First-principles data

- an extra Ir atom in amorphous La2O3, charge +1, mean over cells' lowest sites: r2SCAN meta-GGA (remark: a learned potential made the glass) net atomic charge of Ir from Bader analysis 0.36 e, total magnetisation 0.7 μ_B
- c-indium oxide, Br_{O}, net magnetization 1 μB (q = +2), 0 μB (q = +1): HISS + one-dimensional multiphonon theory with HSE06 coupling (remark: the host also self-traps holes; the repulsion is overstated; such values missed their lab check badly, and real capture can be far faster) direct multiphonon hole capture cross-section at 300 K, charge state +1 2.3e-21 cm²
- surface reaction HBr(a) → Br(a) + H(a) over Al-terminated Al3Ta(110) precovered by Br at 7.2 per nm², surface cell area 1.4 nm²: RPBE//rev-vdW-DF2 (remark: the surface itself rearranges; the layer has a lower arrangement that the search missed; may include a further rebuilding of the surface; the saddle is mainly another motion than the bond's breaking) energy barrier for the surface reaction from the adsorbed initial state 0.92 eV
- amorphous phase of In-Ga-Zn-O with 1:3:6 cation stoichiometry, Zn atom (with a share of the trapped electrons; neighbours O at 1.95, 2.06 and 2.10 Å; nearest metal Zn at 2.42 Å; 2.85 Å from the defect) at interstitial H (charge -1; as a hydroxyl; nearest metals Zn at 2.6 Å, Zn at 2.7 Å, Zn at 2.9 Å, Ga at 3.0 Å and In at 3.2 Å): r2SCAN meta-GGA (remark: such values missed their lab check; a learned potential made the glass; it may ionize in a larger cell; metals trap two of the electrons, and in HSE06 such forms are almost never as stable as charge +1) ⁶⁷Zn quadrupolar coupling constant C_Q -19.9 MHz, asymmetry ηQ of the quadrupole coupling tensor 0.70
- a-Ga-Zn-O (cation ratio Ga:Zn = 1:2), O atom (bonded to 4 Zn; 2.81 Å from the defect) at an O vacancy (charge 0; the missing O was bonded to 1 Ga and 3 Zn; nearest metals Zn at 1.4 Å, Ga at 1.7 Å, Zn at 1.9 Å, Zn at 2.4 Å and Zn at 3.4 Å): LAK on r2SCAN geometries (remark: such values missed their lab check; a learned potential made the glass) oxygen-17 quadrupolar coupling C_Q -1.60 MHz
- a free-standing (010) film of 6 cation layers cut from polar orthorhombic (Pca21) ZrO2, polar axis c, 2×1 cell, bare, doped with 2 Gd for Zr and 1 O vacancy per 54 Å² cell, dopants in the second cation layer: PBEsol on r2SCAN+rVV10 geometries (remark: not checked against measurements; the doped film is only metastable) E_sol (from bixbyite Gd2O3, releasing m-ZrO2) -0.014 eV per Gd, change in the vacuum level difference across the slab relative to the undoped slab (surface closer to the dopants minus surface farther away) 0.26 eV
- antipolar o-ZrO2 (Pbca) with 6.25% In cation substitution compensated by 1.56% vacancies on the O sublattice, -2% biaxial strain relative to the polar phase's (001) plane, lowest-energy orientation for this phase, one Zr30In2O63 SQS cell: r2SCAN meta-GGA (remark: not checked against measurements) total energy relative to the ferroelectric orthorhombic (Pca2_1) film -37.1 meV per formula unit
- reaction Rh(CH2CHCH2)(CO)2* → Rh(CH2CHCH2)(CO)* + CO* on the Al/Rh termination of RhAl(110) precovered by C2H5 at 4.0 per nm², surface cell area 1.01 nm²: rev-vdW-DF2 (remark: this method missed its lab check on clean surfaces' barriers; the layer rearranges into a higher form than its reference, and a lower one may exist) energy barrier for the surface reaction from the adsorbed initial state 0.12 eV
- initially bare β-Si3N4(10-10), then modified (added HF: 6.8 per nm²), recoil ejection of SiF2 from the surface, T = 0 K, supercell area 1.32 nm², outward normal recoil of the whole SiF2 species, with its Si atom 2.26 Å deeper than the topmost atom and 2 Si–N bonds to the surface: r2SCAN meta-GGA (remark: not checked against measurements) energy required to fully detach neutral SiF2 without re-optimisation of either fragment 8.16 eV
- TaN in P-62m, Ar migration by the interstitial mechanism, on the way Ar takes a site of N and pushes that atom out, at the highest saddle for diffusion in three dimensions, Ar next to 4 Ta and 6 N, host N displaced off the lattice sites: r2SCAN meta-GGA (remark: rough, from a coarse k-mesh) relaxation volume 21.8 Å^3
- (11-20) face of alpha-AlF3, reaction AlBr2* + F* → Al vacancy + AlFBr2(g) at a top Al atom (originally bonded to 5 F), 1.39 nm² surface cell: rev-vdW-DF2//r2SCAN+rVV10 (remark: not checked against measurements; a state may be metastable) desorption energy (E_des) of the etch product 2.91 eV
- Hf0.5Zr0.5O2:Ba,Nb (6.25 and 12.5 cat%, respectively) in the monoclinic P21/c phase, relaxed lattice parameters and positions (zero stress), one Hf13Zr13Nb4Ba2O64 SQS, no configurational averaging: DFT-LDA (remark: not checked against measurements; the monoclinic phase is strongly distorted) energy relative to the polar orthorhombic Pca2_1 phase -47.5 meV per formula unit
- amorphous In-Zn oxide (In:Zn = 1:2), In atom (bonded to 5 O; to 6 O without the defect; 2.71 Å from the defect) at an O vacancy (charge 0; the missing O was bonded to 3 In and 2 Zn; nearest metals Zn at 1.6 Å, In at 1.9 Å, In at 2.4 Å, Zn at 2.4 Å and In at 2.7 Å): LAK on r2SCAN geometries (remark: such values missed their lab check, which had only other elements; a learned potential made the glass; includes a lasting rearrangement of the glass) ¹¹⁵In NQCC (C_Q) -293 MHz
- 4H-silicon carbide, Be_{C}, 4H polytype, charge -1, spin 1/2, on the quasi-cubic site of C, about Cs symmetry, nucleus: Si with 4 C at 1.89 to 1.91 Å, 3.15 Å from the atom with the most spin: HSE06 hybrid DFT (remark: the isotropic part lacks core polarization) ²⁹Si isotropic hf coupling (Axx + Ayy + Azz)/3 5.12 MHz, anisotropic HF interaction constant b for ²⁹Si (defined by A∥ = a + 2b) -1.56 MHz
- a-In-Ga-O (cation ratio In:Ga = 1:5), Ga atom (bonded to 4 O; to 5 O without the defect; 2.28 Å from the defect) at interstitial H (charge +1; as a hydroxyl; nearest metals Ga at 2.3 Å, Ga at 2.6 Å, Ga at 2.8 Å, Ga at 2.8 Å and Ga at 2.8 Å): r2SCAN meta-GGA (remark: not checked against measurements; a learned potential made the glass; without the cell's charged background, about 0.2 eV higher per unit of positive charge; with the core hole its sign may differ) Ga 1s binding energy shift in the initial-state approximation, relative to the Ga mean in the pristine film 0.36 eV, Ga 1s binding energy shift without final-state effects, relative to the same atom in the absence of the defect 0.28 eV
- pristine β-Ga2O3(010), C atom (bonded to 2 H, O and C) of intact adsorbed EtOH, coverage = 0.73/nm2: r2SCAN ΔSCF on r2SCAN+rVV10 geometries (remark: not checked against measurements; the surface is metastable, as it has a lower form) C 1s core-electron binding-energy shift referenced to the C with 2 H, O and C neighbours in gas-phase EtOH 0.29 eV, initial-state part of the C 1s shift (relative to C bonded to 2 H, O and C in gaseous EtOH) 1.55 eV, final-state (screening) part of the C 1s shift (relative to C bonded to 2 H, O and C in gaseous EtOH) -1.26 eV
- h-BN in P63/mmc, Al on B's site next to Be on B's site, at the measured lattice, charge +1, spin 1, about C1 symmetry, nucleus: B with 3 N at 1.42 to 1.44 Å, 3.18 Å from the atom with the most spin: r2SCAN on HSE06 geometries (remark: in a test radical the isotropic part was over 25% off the all-electron value) a_iso(¹¹B) -9.71 MHz, axial part b of the boron-11 hyperfine tensor (where A∥ = a + 2b) -1.31 MHz
- amorphous-phase Y2Si2O7, reaction Y-O + NH3 → Y-NH2 + H-O of one molecule with one Y-O bond, at the bond site of the lowest-energy saddle point identified: r2SCAN on r2SCAN+rVV10 geometries (remark: barely checked against measurements; a learned potential made the glass; probably about 0.2 eV too low, to judge by coupled cluster on molecules; the search is unsure in glasses with a metal; the attacked bond doesn't fully break) activation barrier ΔE‡ referenced to the molecule's most stable precursor state at the bond 0.71 eV
- a-In-Ga-O (cation ratio In:Ga = 3:1), O atom (bonded to 3 In and 1 Ga; 3.17 Å from the defect) at an O vacancy (charge +2; the missing O was bonded to 3 In; nearest metals In at 2.5 Å, In at 2.6 Å, In at 2.9 Å, Ga at 3.1 Å and In at 3.2 Å): HSE06 on r2SCAN geometries (remark: such values missed their lab check; a learned potential made the glass; includes a lasting rearrangement of the glass) oxygen-17 quadrupolar coupling C_Q 2.37 MHz
- amorphous phase of In-Ga-Zn-O with 2:1:1 cation stoichiometry, Zn atom (bonded to 4 O and 1 H; to 4 O without the defect; 2.07 Å from the defect) at an O vacancy holding one H (charge -1; as H on metal; the missing O was bonded to 1 Ga and 2 Zn; nearest metals Zn at 1.6 Å, Ga at 1.6 Å, Zn at 2.6 Å, Zn at 2.7 Å and Zn at 3.4 Å): r2SCAN meta-GGA (remark: not checked against measurements; a learned potential made the glass; it may ionize in a larger cell; metals trap two of the electrons, and in HSE06 such forms are almost never as stable as charge +1; without the cell's charged background, about 0.2 eV higher per unit of positive charge; with the core hole its sign may differ) Zn 1s binding energy shift in the initial-state approximation, relative to the Zn mean in the pristine film 0.03 eV, Zn 1s binding energy shift without final-state effects, relative to the same atom in the absence of the defect 0.03 eV
- rhodium silicide in Pnma, K_{Si}, Δμi ≤ 0 and vacancy E_f ≥ 0 as the only bounds on the rich limits, no limits from other compounds: r2SCAN meta-GGA (remark: not checked against measurements) solution energy of K under Rh-rich conditions, relative to bulk K 3.86 eV, solution energy of K under Si-rich conditions, relative to bulk K 5.56 eV
- fully oxygen-covered TiN(111), with the O adatoms extending the N sublattice and a third of them carrying H, Si atom (in SiH3; bonded to 3 H, and to O of the surface) of the adsorbed product of the step O-H* + SiH3(NiPr2) → O-SiH3* + HNiPr2, coverage = 1.08/nm2: RPBE ΔSCF on r2SCAN+rVV10 geometries (remark: its lab check passed, but had no case like this; an idealized termination; the product may have lower forms) Si 2p3/2 core-level binding energy (CLBE, Fermi-level reference, aligned to one measured peak) 101.61 eV
- wurtzite aluminum nitride in P63mc, nearest-neighbor Ge_{Al}–Ge_{Al} pair, charge -1, spin 1/2, about Cs symmetry, nucleus: N with 3 Al at 1.81 to 1.93 Å and 1 Ge at 1.88 Å, 1.88 Å from the atom with the most spin: HSE06 hybrid DFT (remark: this charge is never the stable one) atomic p spin population ρp (PAW sphere) 0.069 electrons
- PbZrO3 in Pbam, Ru on Zr's site: r2SCAN with HSE06 band edges (remark: a further charge may be stable) lowest thermodynamically stable charge state -4 e
- Mn_3 on bare Si(100)-p(2×2) featuring buckled surface dimers, no passivation, best structure from the search, no reaction with the substrate: rev-vdW-DF2 (remark: the same calculation in r2SCAN+rVV10 missed its lab check; an atom lies within the surface; the flat form isn't level) Eb = (E_slab + n E_atom − E_cluster/slab)/n 2.98 eV
- Mo in Im-3m, solute Sb on the (110) surface, unreconstructed, with the step along [1-11], on the vicinal (5 4 -1) surface with terraces 11.5 Å wide, one Sb per 8.1 Å of step, relative to Sb in place of a top-layer Mo atom in the terrace's middle: r2SCAN+rVV10 on rescaled PBEsol geometries (remark: not checked against measurements) site energy of the solute embedded in the step edge in place of one molybdenum atom -0.55 eV, site energy of the solute adsorbed at the step, with a bulk reservoir for the extra molybdenum atom -0.40 eV, terrace adatom site energy E_site (bulk reference for the extra host Mo atom) 0.22 eV
- m-zirconia, nearest-neighbor C_{O}–La_{Zr} pair, charge +3, at a 3-fold site of O, C1 symmetry, local vibrational mode: the 2nd highest of 3, an asymmetric O-C-O stretch: RPBE at r2SCAN's lattice (remark: its lab check passed, but had no case like this; the structure may be metastable in r2SCAN) ν_harm 1178 cm^-1
- Ta-site Bi in amorphous Ta50Si20N30, mean value over the sites sampled: RPBE on r2SCAN geometries (remark: not checked against measurements; a learned potential made the glass; some hops end in hardly any well; some hops differ from the host atom's; only 2 sites gave a value; sites were chosen for an easy hop of the host's atom) vacancy-hop activation energy relative to Ta self-diffusion (migration barrier difference minus binding energy) -2.18 eV
- amorphous InGaZnO4 surface at a coverage of 6.9 OH per nm², surface O atom (bonded to Ga and In, and to Hf of the adsorbate; 0.4 Å below the adsorbate-free surface's top heavy atom) beside the adsorbed product of the step O-H* + O-Hf(NEtMe)3* → (O)2Hf(NEtMe)2* + HNEtMe (earlier: Hf(NEtMe)4 binds at O-H and loses NEtMe as HNEtMe), coverage = 0.86/nm2: PBEsol ΔSCF on r2SCAN+rVV10 geometries (remark: its lab check passed, but had no case like this; one small patch, and a learned potential made the glass; the surface is metastable, as it has a lower form; the product may have lower forms) binding energy Eb of the oxygen 1s level with respect to the vacuum level of the surface without adsorbates (calibrated to one measured line) 535.23 eV, O 1s chemical shift referenced to the substrate's own O 1s line 0.59 eV
- tellurium-doped GaSb (F-43m) with a dopant concentration of 2.7×10²⁰ atoms/cm³ (1.56% of the antimony replaced), ordered doping with neutral centers, lattice parameters constrained to undoped r2SCAN+rVV10 values, excluding spin-orbit coupling: r2SCAN meta-GGA (remark: the same calculation in HSE06 missed its lab check) computed electron-induced band gap change in the pristine host (jellium model, equal carrier density) 0.000 eV
- aqueous half-reaction [GeCl(OH)3] + 2 e⁻ ⇌ [GeOCl(OH)]²⁻ + H2O: r2SCAN-D4/SMD//B3LYP-D4 with no outer waters and a literature proton hydration energy (remark: the same calculation in ωB97M-V/SMD missed its lab check; the method's mean absolute error on like measurements is 0.26 V) standard redox potential (vs. SHE) -1.10 V
- a-Ga-Zn-O (cation ratio Ga:Zn = 5:1), Zn atom (bonded to 4 O at 1.94 to 2.02 Å), no defects, quench #3: r2SCAN with semicore states (remark: such values missed their lab check; a learned potential made the glass) ⁶⁷Zn quadrupolar coupling constant C_Q 33.5 MHz